{"formula": "Rh", "sg": "Fm-3m", "case": "free-standing 0.64 nm diameter [100] nanowire, 9 atoms per repeat, 300 K, current along the wire", "xc": "r2SCAN meta-GGA", "remark": "not checked against measurements; magnetic here, unlike the bulk, perhaps spuriously; functionals differ widely on its moments", "ballistic conductance (Fermi level shifted by -0.2 eV) [G₀]": 5.86, "ballistic conductance (Fermi level shifted by -0.1 eV) [G₀]": 6.14, "ballistic conductance (Fermi level shifted by +0.1 eV) [G₀]": 6.73, "ballistic conductance (Fermi level shifted by +0.2 eV) [G₀]": 6.32}
{"formula": "Au", "sg": "Fm-3m", "case": "free-standing 0.47 nm diameter [100] nanowire, 4 atoms per repeat, 300 K, current along the wire", "xc": "PBEsol on rescaled r2SCAN geometries", "remark": "not checked against measurements", "ballistic conductance [G₀]": 3.00, "ballistic conductance per cross-sectional area [×10¹⁵ S/m²]": 1.40, "ratio to the bulk's ballistic conductance per area": 1.58, "ratio to the bulk's conductivity (at the same constant relaxation time)": 0.998}
{"formula": "Al", "sg": "Fm-3m", "case": "free-standing 0.59 nm diameter [111] nanowire, 12 atoms per repeat, 300 K, current along the wire", "xc": "r2SCAN meta-GGA", "remark": "not checked against measurements; partly reconstructed from the ideal cut", "ballistic conductance (Fermi level shifted by -0.2 eV) [G₀]": 0.783, "ballistic conductance (Fermi level shifted by -0.1 eV) [G₀]": 0.0377, "ballistic conductance (Fermi level shifted by +0.1 eV) [G₀]": 0.0677, "ballistic conductance (Fermi level shifted by +0.2 eV) [G₀]": 1.31}
{"formula": "tungsten carbide", "sg": "P-6m2", "case": "freestanding [2-1-10]-oriented nanowire, 1.09 nm in diameter,, longitudinal transport at 300 K, one 26-atom W13C13 unit per period", "xc": "r2SCAN meta-GGA", "remark": "not checked against measurements; magnetic here, unlike the bulk, perhaps spuriously; functionals differ widely on its moments; its moments gain little, and may vanish with more k-points; another spin state competes", "ballistic conductance (Fermi level shifted by -0.2 eV) [G₀]": 5.18, "ballistic conductance (Fermi level shifted by -0.1 eV) [G₀]": 6.61, "ballistic conductance (Fermi level shifted by +0.1 eV) [G₀]": 8.20, "ballistic conductance (Fermi level shifted by +0.2 eV) [G₀]": 8.85}
{"formula": "rhodium silicide", "sg": "P213", "case": "freestanding [110]-oriented nanowire, 1.16 nm in diameter,, longitudinal transport at 300 K, one 54-atom Rh27Si27 unit per period", "xc": "RPBE on rescaled r2SCAN geometries", "remark": "not checked against measurements", "ballistic conductance (Fermi level shifted by -0.2 eV) [G₀]": 1.96, "ballistic conductance (Fermi level shifted by -0.1 eV) [G₀]": 2.34, "ballistic conductance (Fermi level shifted by +0.1 eV) [G₀]": 2.73, "ballistic conductance (Fermi level shifted by +0.2 eV) [G₀]": 2.14}
{"formula": "cobalt", "sg": "Fm-3m", "case": "freestanding [100]-oriented nanowire, 0.48 nm in diameter,, temperature 300 K, axial current flow, 6 atoms in the 1D unit cell", "xc": "DFT (PBEsol)", "remark": "not checked against measurements", "ballistic conductance (Fermi level shifted by -0.2 eV) [G₀]": 3.44, "ballistic conductance (Fermi level shifted by -0.1 eV) [G₀]": 3.12, "ballistic conductance (Fermi level shifted by +0.1 eV) [G₀]": 3.16, "ballistic conductance (Fermi level shifted by +0.2 eV) [G₀]": 4.09}
{"formula": "osmium", "sg": "P63/mmc", "case": "freestanding [10-10]-oriented nanowire, 0.55 nm in diameter,, temperature 300 K, axial current flow, 8 atoms in the 1D unit cell", "xc": "PBEsol + non-self-consistent spin-orbit coupling on rescaled r2SCAN geometries", "remark": "not checked against measurements; functionals differ widely on its moments; its moments gain little, and may vanish with more k-points", "ballistic conductance (Fermi level shifted by -0.2 eV) [G₀]": 2.31, "ballistic conductance (Fermi level shifted by -0.1 eV) [G₀]": 3.13, "ballistic conductance (Fermi level shifted by +0.1 eV) [G₀]": 4.81, "ballistic conductance (Fermi level shifted by +0.2 eV) [G₀]": 4.14}
{"formula": "nickel monosilicide", "sg": "Pnma", "case": "freestanding [100]-oriented nanowire, 1.5 nm in diameter,, longitudinal transport at 300 K, one 76-atom Ni38Si38 unit per period", "xc": "PBEsol on rescaled r2SCAN geometries", "remark": "not checked against measurements; the k-mesh may miscount a channel", "ballistic conductance (Fermi level shifted by -0.2 eV) [G₀]": 7.65, "ballistic conductance (Fermi level shifted by -0.1 eV) [G₀]": 8.62, "ballistic conductance (Fermi level shifted by +0.1 eV) [G₀]": 8.79, "ballistic conductance (Fermi level shifted by +0.2 eV) [G₀]": 7.99}
{"formula": "scandium trialuminide", "sg": "Pm-3m", "case": "freestanding [100]-oriented nanowire, 2.16 nm in diameter,, longitudinal transport at 300 K, one 88-atom Al66Sc22 unit per period", "xc": "RPBE on rescaled r2SCAN geometries", "remark": "not checked against measurements; the k-mesh may miscount a channel", "ballistic conductance (Fermi level shifted by -0.2 eV) [G₀]": 21.2, "ballistic conductance (Fermi level shifted by -0.1 eV) [G₀]": 17.9, "ballistic conductance (Fermi level shifted by +0.1 eV) [G₀]": 19.3, "ballistic conductance (Fermi level shifted by +0.2 eV) [G₀]": 18.8}
{"formula": "tantalum", "sg": "Im-3m", "case": "freestanding [100]-oriented nanowire, 0.46 nm in diameter,, temperature 300 K, axial current flow, 3 atoms in the 1D unit cell", "xc": "PBEsol + non-self-consistent spin-orbit coupling on rescaled r2SCAN geometries", "remark": "not checked against measurements; functionals differ widely on its moments; very sensitive to the Fermi level", "ballistic conductance (Fermi level shifted by -0.2 eV) [G₀]": 3.78, "ballistic conductance (Fermi level shifted by -0.1 eV) [G₀]": 3.72, "ballistic conductance (Fermi level shifted by +0.1 eV) [G₀]": 1.96, "ballistic conductance (Fermi level shifted by +0.2 eV) [G₀]": 1.15}
{"formula": "tungsten disilicide", "sg": "I4/mmm", "case": "freestanding [110]-oriented nanowire, 1.26 nm in diameter,, longitudinal transport at 300 K, one 42-atom W14Si28 unit per period", "xc": "PBEsol on rescaled r2SCAN geometries", "remark": "not checked against measurements; functionals differ widely on its moments; its moments gain little, and may vanish with more k-points; the k-mesh may miscount a channel; very sensitive to the Fermi level", "ballistic conductance (Fermi level shifted by -0.2 eV) [G₀]": 3.48, "ballistic conductance (Fermi level shifted by -0.1 eV) [G₀]": 1.36, "ballistic conductance (Fermi level shifted by +0.1 eV) [G₀]": 3.76, "ballistic conductance (Fermi level shifted by +0.2 eV) [G₀]": 4.40}
{"formula": "niobium phosphide", "sg": "I41md", "case": "freestanding [100]-oriented nanowire, 0.49 nm in diameter,, longitudinal transport at 300 K, one 4-atom Nb2P2 unit per period", "xc": "RPBE on rescaled r2SCAN geometries", "remark": "not checked against measurements; gapped, so only thermal carriers conduct and the value is very unsure", "ballistic conductance [G₀]": 0.0489, "ballistic conductance per cross-sectional area [×10¹⁵ S/m²]": 0.0195, "ratio to the bulk's ballistic conductance per area": 0.315, "ratio to the bulk's conductivity (at the same constant relaxation time)": 0.0887}
{"formula": "CoSi", "sg": "P213", "case": "free-standing 0.81 nm diameter [110] nanowire, 30 atoms per repeat, as Co15Si15, 300 K, current along the wire", "xc": "PBEsol on rescaled r2SCAN geometries", "remark": "not checked against measurements; very sensitive to the Fermi level", "ballistic conductance (Fermi level shifted by -0.2 eV) [G₀]": 1.49, "ballistic conductance (Fermi level shifted by -0.1 eV) [G₀]": 1.36, "ballistic conductance (Fermi level shifted by +0.1 eV) [G₀]": 1.90, "ballistic conductance (Fermi level shifted by +0.2 eV) [G₀]": 2.30}
{"formula": "titanium nitride", "sg": "Fm-3m", "case": "freestanding [111]-oriented nanowire, 0.48 nm in diameter,, longitudinal transport at 300 K, one 14-atom Ti7N7 unit per period", "xc": "PBEsol on rescaled r2SCAN geometries", "remark": "not checked against measurements; another spin state competes", "ballistic conductance [G₀]": 0.935, "ballistic conductance per cross-sectional area [×10¹⁵ S/m²]": 0.405, "ratio to the bulk's ballistic conductance per area": 0.304, "ratio to the bulk's conductivity (at the same constant relaxation time)": 0.0692, "share of the ballistic conductance in the majority spin channel [%]": 54}
{"formula": "ruthenium", "sg": "P63/mmc", "case": "freestanding [0001]-oriented nanowire, 0.49 nm in diameter,, temperature 300 K, axial current flow, 6 atoms in the 1D unit cell", "xc": "RPBE on rescaled r2SCAN geometries", "remark": "not checked against measurements", "ballistic conductance (Fermi level shifted by -0.2 eV) [G₀]": 4.11, "ballistic conductance (Fermi level shifted by -0.1 eV) [G₀]": 3.62, "ballistic conductance (Fermi level shifted by +0.1 eV) [G₀]": 3.99, "ballistic conductance (Fermi level shifted by +0.2 eV) [G₀]": 3.99}
{"formula": "ruthenium aluminide", "sg": "Pm-3m", "case": "freestanding [111]-oriented nanowire, 0.96 nm in diameter,, longitudinal transport at 300 K, one 28-atom Al14Ru14 unit per period", "xc": "PBEsol on rescaled r2SCAN geometries", "remark": "not checked against measurements; functionals differ widely on its moments", "ballistic conductance [G₀]": 5.64, "ballistic conductance per cross-sectional area [×10¹⁵ S/m²]": 0.610, "ratio to the bulk's ballistic conductance per area": 0.438, "ratio to the bulk's conductivity (at the same constant relaxation time)": 0.178, "share of the ballistic conductance in the majority spin channel [%]": 49}
{"formula": "AlIr", "sg": "Pm-3m", "case": "freestanding [100]-oriented nanowire, 0.59 nm in diameter,, longitudinal transport at 300 K, one 6-atom Al3Ir3 unit per period", "xc": "RPBE on rescaled r2SCAN geometries", "remark": "not checked against measurements; functionals differ widely on its moments; its moments gain little, and may vanish with more k-points", "ballistic conductance (Fermi level shifted by -0.2 eV) [G₀]": 4.30, "ballistic conductance (Fermi level shifted by -0.1 eV) [G₀]": 4.40, "ballistic conductance (Fermi level shifted by +0.1 eV) [G₀]": 4.36, "ballistic conductance (Fermi level shifted by +0.2 eV) [G₀]": 3.83}
{"formula": "Ag", "sg": "Fm-3m", "case": "free-standing 0.77 nm diameter [111] nanowire, 19 atoms per repeat, 300 K, current along the wire", "xc": "RPBE on rescaled r2SCAN geometries", "remark": "not checked against measurements", "ballistic conductance [G₀]": 5.46, "ballistic conductance per cross-sectional area [×10¹⁵ S/m²]": 0.871, "ratio to the bulk's ballistic conductance per area": 1.05, "ratio to the bulk's conductivity (at the same constant relaxation time)": 0.687}
{"formula": "MoP", "sg": "P-6m2", "case": "free-standing 1.58 nm diameter [2-1-10] nanowire, 44 atoms per repeat, as Mo22P22, 300 K, current along the wire", "xc": "r2SCAN meta-GGA", "remark": "not checked against measurements; magnetic here, unlike the bulk, perhaps spuriously; functionals differ widely on its moments; the k-mesh may miscount a channel", "ballistic conductance (Fermi level shifted by -0.2 eV) [G₀]": 10.0, "ballistic conductance (Fermi level shifted by -0.1 eV) [G₀]": 10.9, "ballistic conductance (Fermi level shifted by +0.1 eV) [G₀]": 11.3, "ballistic conductance (Fermi level shifted by +0.2 eV) [G₀]": 10.7}
{"formula": "molybdenum", "sg": "Im-3m", "case": "freestanding [111]-oriented nanowire, 0.86 nm in diameter,, temperature 300 K, axial current flow, 10 atoms in the 1D unit cell", "xc": "PBEsol on rescaled r2SCAN geometries", "remark": "not checked against measurements; functionals differ widely on its moments; the k-mesh may miscount a channel", "ballistic conductance (Fermi level shifted by -0.2 eV) [G₀]": 9.11, "ballistic conductance (Fermi level shifted by -0.1 eV) [G₀]": 9.55, "ballistic conductance (Fermi level shifted by +0.1 eV) [G₀]": 11.8, "ballistic conductance (Fermi level shifted by +0.2 eV) [G₀]": 14.1}
{"formula": "ruthenium monosilicide", "sg": "Pm-3m", "case": "freestanding [100]-oriented nanowire, 0.93 nm in diameter,, longitudinal transport at 300 K, one 16-atom Ru8Si8 unit per period", "xc": "PBEsol + non-self-consistent spin-orbit coupling on rescaled r2SCAN geometries", "remark": "not checked against measurements; functionals differ widely on its moments; its moments gain little, and may vanish with more k-points", "ballistic conductance [G₀]": 7.47, "ballistic conductance per cross-sectional area [×10¹⁵ S/m²]": 0.854, "ratio to the bulk's ballistic conductance per area": 1.95, "ratio to the bulk's conductivity (at the same constant relaxation time)": 0.805}
{"formula": "vanadium disilicide", "sg": "P6222", "case": "freestanding [2-1-10]-oriented nanowire, 0.65 nm in diameter,, longitudinal transport at 300 K, one 12-atom V4Si8 unit per period", "xc": "r2SCAN meta-GGA", "remark": "not checked against measurements; partly reconstructed from the ideal cut; magnetic here, unlike the bulk, perhaps spuriously; functionals differ widely on its moments", "ballistic conductance [G₀]": 1.11, "ballistic conductance per cross-sectional area [×10¹⁵ S/m²]": 0.261, "ratio to the bulk's ballistic conductance per area": 0.639, "ratio to the bulk's conductivity (at the same constant relaxation time)": 1.38, "share of the ballistic conductance in the majority spin channel [%]": 55}
{"formula": "RhAl", "sg": "Pm-3m", "case": "free-standing 0.58 nm diameter [100] nanowire, 6 atoms per repeat, as Al3Rh3, 300 K, current along the wire", "xc": "PBEsol + non-self-consistent spin-orbit coupling on rescaled r2SCAN geometries", "remark": "not checked against measurements", "ballistic conductance (Fermi level shifted by -0.2 eV) [G₀]": 3.82, "ballistic conductance (Fermi level shifted by -0.1 eV) [G₀]": 3.10, "ballistic conductance (Fermi level shifted by +0.1 eV) [G₀]": 3.73, "ballistic conductance (Fermi level shifted by +0.2 eV) [G₀]": 3.07}
{"formula": "TiSi", "sg": "Pnma", "case": "free-standing 0.42 nm diameter [100] nanowire, 6 atoms per repeat, as Ti3Si3, 300 K, current along the wire", "xc": "r2SCAN meta-GGA", "remark": "not checked against measurements; partly reconstructed from the ideal cut; magnetic here, unlike the bulk, perhaps spuriously; gapped, so only thermal carriers conduct and the value is very unsure", "ballistic conductance [G₀]": 0.0025, "ballistic conductance per cross-sectional area [×10¹⁵ S/m²]": 0.0014, "ratio to the bulk's ballistic conductance per area": 0.0060, "ratio to the bulk's conductivity (at the same constant relaxation time)": 0.0025}